Formula  Space group  System  Theory  Remark  Result
zinc monoxide  -  substitutional gallium impurity at the zinc site adjacent to an oxygen vacancy, net spin moment: 1 μB for charge +2, 0 μB for charge +1  r2SCAN + one-dimensional multiphonon theory with HSE06 coupling  one charge is never the lowest (negative U); the pair isn't bound at some charges; one charge would lose its carrier to a band; near or past the s-wave limit, so it only shows fast capture; such values missed their lab check badly, and real capture can be far faster  direct non-radiative multiphonon capture cross-section for electrons at room temperature, defect initially in charge state +2 3e-12 cm²
SiO2(101) (α-cristobalite, 4.9 single silanols/nm²)  -  band of the O-H stretch of weakly hydrogen-bonded OH bonded to Si and Zn (one mode per cell) at the reacting site before the step Zn-O-H* + HfCl4 → Zn-O-HfCl3* + HCl (earlier: ZnMe2 binds at O-H and loses Me as CH4, then H2O replaces the grafted group's Me with OH, releasing CH4), 1.6 nm² supercell  DFT (PBEsol)  such values missed their lab check in r2SCAN+rVV10  harmonic vibrational wavenumber ν̃ 3498 1/cm
surface step SiH4* + Br* → SiH3* + HBr* on the Sc/Si-terminated (010) surface of ScSi, indexed with axes c < a < b  -  -  harmonic transition-state theory on RPBE//rev-vdW-DF2  -  200 °C forward rate constant per site at unit coverages, log10(k/s⁻¹) -14.0; 300 °C forward rate constant per site at unit coverages, log10(k/s⁻¹) -9.3; 400 °C forward rate constant per site at unit coverages, log10(k/s⁻¹) -6.0; lg(k_rev/s⁻¹) at 300 °C, site-normalised, unit coverages 10.1
Al2Lu  Fd-3m  added Lu atom, having taken the site of one Al, which it pushed off  DFT (r2SCAN)  -  relaxation volume V_rel calculated with a supercell of 192 lattice sites 42.0 Å3; separation between the defect atom and its nearest Al neighbour 2.85 Å
Ga substituted at the Ta position in non-crystalline Ni50Ta50  -  sample mean, one value per site  DFT (r2SCAN)  a learned potential made the glass  Bader partial charge of gallium -0.26 e; V_B(Ga) 14.6 Å3; magnetic moment of Ga 0 Bohr magnetons; separation of the gallium atom from its closest neighbor 2.38 Å
GaAs  F-43m  Sn on Ga's site at the Ga core of the perfect 60° dislocation, Burgers vector 1/2⟨110⟩, line along ⟨110⟩, glide plane (111), core structure: glide set, with a 5/7 ring and a single period, one defect per 16.0 Å of line  HSE06 on r2SCAN geometries  not checked against measurements; includes the potential of a charged line, which depends on the cell  charge transition level ε(+1/0) at the dislocation core, relative to the bulk VBM 0.55 eV; charge transition level ε(0/-1) at the dislocation core, relative to the bulk VBM 0.58 eV
β-gallium sesquioxide  C2/m  substitutional iron impurity at the gallium site adjacent to a substitutional lithium impurity at the gallium site, charge -2, spin 5/2, on the Ga site with 6 O at a mean 2.00 Å and the Ga site with 6 O at a mean 2.00 Å, about C1 symmetry, nucleus: Li with 6 O at 1.98 to 2.28 Å, part of the defect, 2.96 Å from the atom with the most spin  hybrid DFT (HSE06)  -  ⁷Li A-tensor eigenvalue with the smallest absolute value -0.63 MHz; intermediate-magnitude principal component of the ⁷Li HFC tensor -0.92 MHz; A(⁷Li) principal value (largest in magnitude) 2.50 MHz
4H-carborundum  -  substitutional titanium impurity at the silicon site adjacent to a carbon interstitial, 4H polytype, charge -2, on the Si site with 4 C at 1.88 to 1.89 Å and the C site with 4 Si at 1.88 to 1.90 Å, atom: Si with 5 C at 1.85 to 1.95 Å, 1.9 Å from the defect  HSE06 ΔSCF on r2SCAN geometries  such values missed their lab check; the frozen core may make Si's shifts 10 to 20% too large  Si 2p XPS chemical shift vs. the equivalent site in the defect-free crystal -1.27 eV; Si 2p core-level shift with respect to the site-averaged pristine bulk value -1.25 eV
the transition state in the aqueous oxidation of the Si-As bond of SiH2(OH)-AsH2 (a cluster model of arsenic-doped silicon) by ClO⁻  -  3 further explicit waters, etchant at 1 mol/L, one-step oxidation; at this point: Si-O forms, As-O forms, Si-As breaks and O-Cl breaks  B3LYP-D4/C-PCM  -  distance between the central Si and the leaving As 2.387 Å; imag. freq. (abs. value) 99 1/cm; forming Si–O bond distance 2.334 Å; angle between the forming bond and the leaving-group bond 81 °
Ti diffusion along the Σ9 (114)[1-10] symmetric tilt grain boundary in bcc Mo  -  -  DFT (PBEsol)  the same calculation in r2SCAN missed its lab check  activation energy Q for diffusion parallel to [1-10], incl. any defect formation 2.52 eV; activation energy Q for diffusion parallel to [22-1], incl. any defect formation 2.95 eV; activation energy difference relative to bulk diffusion, along the easiest direction -1.86 eV; minimum Q_gb plus segregation energy, relative to lattice diffusion -2.07 eV
Co substituting for Al at the Σ9 (221)[1-10] symmetric tilt grain boundary in CsCl-type RuAl  -  1.25 solute atoms per nm²  LDA + Landauer transport  the same calculation in r2SCAN missed its lab check on pure metals' clean boundaries; what a magnetic solute adds depends strongly on the functional; the functionals differ on the solute's moment; may not be converged  spin-up resistance-area product 1.94 fΩ m²; specific resistance of the spin-down channel 2.11 fΩ m²
the reaction Pt(CH3)3(Cp)* → Pt(cyclo[CCHCHCHCH])(CH3)3* + H* on Si-terminated PtSi(011) (axes b < a < c) precovered with 17.7 Pt per nm²  -  1.58 nm² cell  harmonic transition-state theory on optB88-vdW//rev-vdW-DF2  the same calculation in rev-vdW-DF2 missed its lab check on clean surfaces' barriers; the surface itself rearranges; may be too fast, as any rise to the separated fragments isn't counted  log10 of the reactive sticking probability at 300 °C 0.0
AlN(10-10), with one OH on each top Al and one H on each top N  -  etch step *Al + *OH + HI(g) → *Al-I + H2O(g) (HI turning OH into H2O), 0.93 nm² cell  r2SCAN+rVV10  not checked against measurements; a higher saddle may lie on the way; no saddle was found; the surface is metastable, as it has a lower form  E_a from the start of the path 0.89 eV
F-terminated amorphous HfO2 (6.7 F nm⁻²)  -  Cl atom (bonded to Al) of intact adsorbed AlCl3, at a coverage of 0.84/nm²  r2SCAN on r2SCAN+rVV10 geometries  one small patch, and a learned potential made the glass; the surface is metastable, as it has a lower form  ground-state Bader charge of Cl -0.78 e; Cl Bader charge (core-hole state, incl. hole charge) 0.06 e; adsorbate Bader electron gain in the core-hole state (overstates charge transfer) 0.09
Si(110), with one H on each top Si atom, then modified (added H: 3.2 per nm²)  -  recoil ejection of H from the surface, kick along the outward normal to the H atom, which has 1 H-Si bond to the surface and is outermost, 1.25 nm² cell at 0 K  PBEsol on r2SCAN geometries  the same calculation in r2SCAN missed its lab check on differences between elements' cohesive energies  ΔE for removal of neutral H to infinity (all atoms frozen) 3.84 eV
the reaction Ru(hfac)2(CO)2* + H* → Ru(hfac)(CO)2* + Hhfac* on Ru(0001) precovered with 5.0 H per nm²  -  1.59 nm² cell, Hhfac: hexafluoroacetylacetone (enol), hfac: hexafluoroacetylacetonate  r2SCAN+rVV10//rev-vdW-DF2  the same calculation in rev-vdW-DF2 missed its lab check on clean surfaces' barriers; the layer rearranges into a higher form than its reference, and a lower one may exist; the search may have missed a lower arrangement of the layer; DFT didn't follow the whole path; the clean surface's cell may differ in width; the clean surface's value is doubtful  ΔE_TS relative to the clean surface (gas-phase reference for both) -0.42 eV
amorphous indium zinc oxide with an atomic In:Zn ratio of 2:1  -  In atom (neighbours O at 2.14, 2.18, 2.19, 2.20, 2.26 and 2.28 Å; nearest metal In at 2.95 Å), pristine, quenched model 6  HSE06 ΔSCF on r2SCAN geometries  not checked against measurements; a learned potential made the glass  In 3d core-level binding energy shift relative to the In average in the defect-free film -0.17 eV
amorphous indium zinc oxide with an atomic In:Zn ratio of 1:1  -  Zn atom (neighbours O at 2.06, 2.07, 2.09 and 2.29 Å; H at 1.74 Å; nearest metal Zn at 2.78 Å; 1.74 Å from the defect) at an O vacancy with one H 2.3 Å away (charge -1; as H on metal; the missing O was bonded to 1 In and 3 Zn; the metals nearest to the vacant site are In at 1.9 Å, Zn at 2.0 Å, Zn at 2.2 Å, Zn at 2.2 Å and In at 3.0 Å)  LAK on r2SCAN geometries  such values missed their lab check; a learned potential made the glass; it may ionize in a larger cell; metals trap two of the electrons, and in HSE06 such forms are almost never as stable as charge +1  ⁶⁷Zn quadrupolar coupling constant C_Q -8.4 MHz; quadrupolar asymmetry parameter η_Q 0.40
ZrO2 with the monoclinic P21/c structure and dual cation substitution by La (6.25%) and W (3.12%)  -  stress-free, Zr29La2WO64 SQS supercell, one configuration  HSE06 on r2SCAN+rVV10 geometries  not checked against measurements  theoretical energy band gap (counting any defect levels) 4.01 eV
VN  P-6m2  Mo migration by the vacancy mechanism, on V's site, paired with a vacancy of V  PBEsol on r2SCAN geometries  not checked against measurements  vacancy–solute binding energy, positive for attraction 0.47 eV
baddeleyite (zirconium(IV) oxide)  -  substitutional carbon impurity at the oxygen site adjacent to a substitutional hafnium impurity at the zirconium site, charge -1, spin 1/2, on the O site with 4 Zr at a mean 2.21 Å, about C1 symmetry, nucleus: Zr with 6 O at 2.06 to 2.33 Å and 1 C at 2.19 Å, 2.19 Å from the atom with the most spin  DD-PBE0 on HSE06 geometries  this charge is never the stable one  ⁹¹Zr nuclear quadrupole coupling constant (NQCC) -26.5 MHz; ∫(ρ↑ − ρ↓) dV over the atom's Voronoi cell 0.024 electrons
m-Hf0.5Zr0.5O2 (space group P21/c) with substitutional Y at 12.5% of cation sites and F at 6.25% of anion sites  -  stress-free, Hf14Zr14Y4O60F4 SQS supercell, one configuration  DFT (r2SCAN)  -  one third of the trace of the static dielectric tensor at fixed strain 17.9; lowest eigenvalue of the clamped static dielectric tensor 15.3; intermediate principal static κ at fixed strain 18.8; ε_max^S (static, largest principal value) 19.7
2H-MoTe2 (P63/mmc) substitutionally doped with fluorine to 2.6×10²⁰ cm⁻³ (1% of the tellurium sites)  -  bulk vdW solid, neutral dopant array, undoped-host lattice parameters from r2SCAN+rVV10, site point group m, SOC off  LAK on r2SCAN+rVV10 geometries  not checked against measurements; another form is close in energy, and other methods may prefer it  K conduction valley energy referenced to the CBM in the undoped host 0.171 eV; doping-induced change in the K conduction-valley energy relative to the CBM -0.032 eV; depth of the valence valley at K below the valence band edge in the undoped host 0.025 eV; doped-minus-undoped depth of the valence valley at K below the valence band edge 0.007 eV
bare tetragonal SrTiO3(001), SrO-ended  -  ordered monolayer of the thiol C10H5F17S (R-SH → RS* + H*, R = 1H,1H,2H,2H-perfluorodecyl, H* on a surface anion), grafting density 2.2 molecules/nm², 2 per simulation cell  rev-vdW-DF2  not checked against measurements  average reaction energy per adsorbate (uncoated surface and gas as reference, negative = favourable) -2.18 eV; grafting energy per unit area from the vapour onto the ungrafted surface (negative = favourable) -4.8 eV/nm²